HSE06+D3(BJ)-ATM run on hexagonal AuCuAl2O4 in P-6m2 finished: calculated smallest direct gap = 2.961 eV
r2SCAN run on InGaAlP3 in P3m1, +2% biaxial strain in the (0001) plane finished: calculated smallest direct gap = 1.353 eV